Simulation summary

Calculations on SrIn$_{2}$PaCl$_{8}$ (Pmmm) with r2SCAN+rVV10 yield an electron m* (∥ b) of 35 m0.

With r2SCAN+rVV10, we obtain for KTlZnCl$_{6}$ (P312) an effective mass of electrons in the (001) plane of 1.0 m0 and a c-axis electron effective mass of 1.1 m0.

With r2SCAN+rVV10, we obtain for KNa$_{2}$AcBr$_{6}$ (R3) an effective mass of electrons in the (001) plane of 0.38 m0 and a c-axis electron effective mass of 0.40 m0.

Calculations on TiF$_{4}$ (C2/c) with r2SCAN+rVV10 yield an electron effective mass along a direction 4° from [001] of 7.2 m0, an electron m* (∥ b) of 8.9 m0 and an electron effective mass m* along a direction tilted 4° from the reciprocal axis a* of 24 m0.

With r2SCAN, we obtain for Cu2InGaS4 (I-42m) an effective mass of electrons in the (001) plane of 0.15 m0 and a c-axis electron effective mass of 0.16 m0.

With r2SCAN+U, we obtain for VO$_{2}$ (Imm2) a m$_{e}$* along a of 2.0 m0, an electron m* (∥ b) of 8.3 m0 and a c-axis electron effective mass of 33 m0.

Calculations on BaVSbO$_{6}$ (P-31c) with r2SCAN yield an effective mass of electrons in the (001) plane of 0.91 m0 and a c-axis electron effective mass of 12 m0.

Calculations on Rb$_{4}$Au$_{2}$AsP (Amm2) with r2SCAN+rVV10 yield a m$_{e}$* along a of 0.19 m0, an electron m* (∥ b) of 0.55 m0 and a c-axis electron effective mass of 0.67 m0.

Calculations on CsSrSbBr6 (P312) with r2SCAN+rVV10 yield an effective mass of electrons in the (001) plane of 1.3 m0 and a c-axis electron effective mass of 0.86 m0.

Calculations on C$_{8}$H$_{15}$N$_{3}$S (P-1) with r2SCAN+rVV10 yield an electron effective mass at 5° from the b axis of 0.76 m0 and an electron effective mass m* along a direction tilted 5° from the reciprocal axis a* of 2.7 m0.

Calculations on CdSbO$_{2}$Cl (P2$_{1}$/m) with r2SCAN yield a m$_{e}$* (6° from [100]) of 0.54 m0, an electron m* (∥ b) of 0.90 m0 and a m$_{e}$* (6° from c*) of 1.0 m0.

Calculations on C$_{17}$H$_{11}$BCl$_{2}$F$_{2}$N$_{2}$O$_{2}$ (P-1) with r2SCAN+rVV10 yield an electron m* at 17° relative to [1−1−1] of 5.9 m0, an electron m* at 20° relative to [01−1] of 7.4 m0 and an electron effective mass m* along a direction tilted 26° from the reciprocal axis a* of 29 m0.

With r2SCAN+rVV10, we obtain for La3CuSnSe7 (P63) an effective mass of electrons in the (001) plane of 1.1 m0 and a c-axis electron effective mass of 0.49 m0.

Calculations on V$_{3}$O$_{5}$ (P-1) with r2SCAN+U yield an electron m* at 2° relative to [110] of 3.4 m0, an electron m* at 9° relative to [1−1−1] of 4.1 m0 and an electron m* at 6° relative to [101] of 8.8 m0.

With r2SCAN+rVV10, we obtain for CmPSe$_{4}$ (P-1) a m$_{e}$* (14° from [100]) of 0.55 m0, an effective mass of electrons (16° from the normal to the a–c plane) of 0.74 m0 and an electron effective mass along a direction 10° from [001] of 2.5 m0.

With r2SCAN+rVV10, we obtain for CsNaP$_{3}$ (Fmmm) a m$_{e}$* along a of 0.22 m0, an electron m* (∥ b) of 0.77 m0 and a c-axis electron effective mass of 1.7 m0.